First-principles data

* LiCuFBr (space group R3m): DFT (PBE) density 3.860 g/cm³, mean distance to the nearest neighbour 2.179 Å, lattice constant a 3.702 Å, lattice constant c 18.42 Å, mean distance from the F site to its 4 nearest neighbours 2.135 Å
* ZnSn3O4 (space group P4/mmm): rev-vdW-DF2 density 5.982 g/cm³, mean distance to the nearest neighbour 2.170 Å, lattice constant a 3.402 Å, lattice constant c 11.64 Å, mean distance from the Zn site to its 2 nearest neighbours 1.900 Å
* MgO (space group No. 186): DFT (PBE) density 2.731 g/cm³, mean distance to the nearest neighbour 1.994 Å, lattice constant a 3.273 Å, lattice constant c 15.85 Å, mean distance from the Mg site to its 4 nearest neighbours 1.997 Å [experiment: MgO (periclase, Fm-3m): density = 3.58 g/cm³ (298 K)]
* HfVNi₂ (space group No. 123): DFT (PBEsol) density 10.55 g/cm³, mean distance to the nearest neighbour 2.537 Å, lattice constant a 2.966 Å, lattice constant c 6.204 Å, mean distance from the V site to its 8 nearest neighbours 2.456 Å